Computed values

r2SCAN+rVV10 shifted to the HSE06 gap run on CaCsI2Cl [P4/mmm] finished: direct-transition absorption onset at α = 1 × 10⁴ cm⁻¹ = 5.29 eV, calculated energy difference ΔE (absorption onset minus band gap) = 0.31 eV, direct-transition absorption onset at α = 10 × 10⁴ cm⁻¹ = 5.72 eV, α at 589 nm (direct transitions only) = 0.00 per μm, maximum theoretical PV efficiency for a 0.5-micrometer-thick absorber (direct absorption only) = 0.0 %
r2SCAN shifted to the HSE06 gap + spin-orbit coupling run on lead gallium chloride Pb3GaCl7 [C2/m] finished: direct-transition absorption onset at α = 1 × 10⁴ cm⁻¹ = 3.84 eV, calculated energy difference ΔE (absorption onset minus band gap) = 0.29 eV, direct-transition absorption onset at α = 10 × 10⁴ cm⁻¹ = 3.89 eV, α at 589 nm (direct transitions only) = 0.00 per μm, maximum theoretical PV efficiency for a 0.5-micrometer-thick absorber (direct absorption only) = 0.2 %
r2SCAN shifted to the HSE06 gap run on lutetium scandium oxide LuScO3 [P6_3cm] finished: direct-transition absorption onset at α = 1 × 10⁴ cm⁻¹ = 5.58 eV, calculated energy difference ΔE (absorption onset minus band gap) = 0.87 eV, direct-transition absorption onset at α = 10 × 10⁴ cm⁻¹ = 6.47 eV, α at 589 nm (direct transitions only) = 0.00 per μm, maximum theoretical PV efficiency for a 0.5-micrometer-thick absorber (direct absorption only) = 0.0 %
r2SCAN+rVV10 shifted to the HSE06 gap run on cesium rubidium selenide CsRb3Se2 [Pmc2_1] finished: direct-transition absorption onset at α = 1 × 10⁴ cm⁻¹ = 3.05 eV, calculated energy difference ΔE (absorption onset minus band gap) = 0.23 eV, direct-transition absorption onset at α = 10 × 10⁴ cm⁻¹ = 3.87 eV, α at 589 nm (direct transitions only) = 0.00 per μm, maximum theoretical PV efficiency for a 0.5-micrometer-thick absorber (direct absorption only) = 4.0 %
r2SCAN shifted to the HSE06 gap run on SrVOF5 [Pbcm] finished: direct-transition absorption onset at α = 1 × 10⁴ cm⁻¹ = 5.18 eV, calculated energy difference ΔE (absorption onset minus band gap) = 0.05 eV, direct-transition absorption onset at α = 10 × 10⁴ cm⁻¹ = 6.46 eV, α at 589 nm (direct transitions only) = 0.00 per μm, maximum theoretical PV efficiency for a 0.5-micrometer-thick absorber (direct absorption only) = 0.0 %
r2SCAN+rVV10 shifted to the HSE06 gap run on KRbGeSeS2 [C2/m] finished: direct-transition absorption onset at α = 1 × 10⁴ cm⁻¹ = 3.39 eV, calculated energy difference ΔE (absorption onset minus band gap) = 0.41 eV, direct-transition absorption onset at α = 10 × 10⁴ cm⁻¹ = 4.09 eV, α at 589 nm (direct transitions only) = 0.00 per μm, maximum theoretical PV efficiency for a 0.5-micrometer-thick absorber (direct absorption only) = 1.5 %
r2SCAN+rVV10 shifted to the HSE06 gap run on OsC4O4Cl2 [C2/c] finished: direct-transition absorption onset at α = 1 × 10⁴ cm⁻¹ = 4.29 eV, calculated energy difference ΔE (absorption onset minus band gap) = 0.07 eV, direct-transition absorption onset at α = 10 × 10⁴ cm⁻¹ = 4.54 eV, α at 589 nm (direct transitions only) = 0.00 per μm, maximum theoretical PV efficiency for a 0.5-micrometer-thick absorber (direct absorption only) = 0.0 %
r2SCAN shifted to the HSE06 gap + spin-orbit coupling run on K2AtBr [R-3m] finished: direct-transition absorption onset at α = 1 × 10⁴ cm⁻¹ = 3.37 eV, calculated energy difference ΔE (absorption onset minus band gap) = 0.15 eV, direct-transition absorption onset at α = 10 × 10⁴ cm⁻¹ = 4.99 eV, α at 589 nm (direct transitions only) = 0.00 per μm, maximum theoretical PV efficiency for a 0.5-micrometer-thick absorber (direct absorption only) = 1.8 %
r2SCAN+rVV10 shifted to the HSE06 gap run on RbNaLaBr5 [C2/c] finished: direct-transition absorption onset at α = 1 × 10⁴ cm⁻¹ = 5.34 eV, calculated energy difference ΔE (absorption onset minus band gap) = 0.06 eV, direct-transition absorption onset at α = 10 × 10⁴ cm⁻¹ = 5.55 eV, α at 589 nm (direct transitions only) = 0.00 per μm, maximum theoretical PV efficiency for a 0.5-micrometer-thick absorber (direct absorption only) = 0.0 %
r2SCAN+U+rVV10 shifted to the HSE06 gap run on (NH4)2TiF5 [Pnma] finished: direct-transition absorption onset at α = 1 × 10⁴ cm⁻¹ = 3.50 eV, calculated energy difference ΔE (absorption onset minus band gap) = 0.15 eV, direct-transition absorption onset at α = 10 × 10⁴ cm⁻¹ = 8.09 eV, α at 589 nm (direct transitions only) = 0.00 per μm, maximum theoretical PV efficiency for a 0.5-micrometer-thick absorber (direct absorption only) = 0.6 %
r2SCAN shifted to the HSE06 gap run on Li4PtSiO6 [C2] finished: direct-transition absorption onset at α = 1 × 10⁴ cm⁻¹ = 4.57 eV, calculated energy difference ΔE (absorption onset minus band gap) = 0.21 eV, direct-transition absorption onset at α = 10 × 10⁴ cm⁻¹ = 4.60 eV, α at 589 nm (direct transitions only) = 0.00 per μm, maximum theoretical PV efficiency for a 0.5-micrometer-thick absorber (direct absorption only) = 0.0 %
r2SCAN+rVV10 shifted to the HSE06 gap run on potassium lithium plutonium bromide K2LiPuBr6 [P2_1/c] finished: direct-transition absorption onset at α = 1 × 10⁴ cm⁻¹ = 3.79 eV, calculated energy difference ΔE (absorption onset minus band gap) = 0.36 eV, direct-transition absorption onset at α = 10 × 10⁴ cm⁻¹ = 5.89 eV, α at 589 nm (direct transitions only) = 0.00 per μm, maximum theoretical PV efficiency for a 0.5-micrometer-thick absorber (direct absorption only) = 0.3 %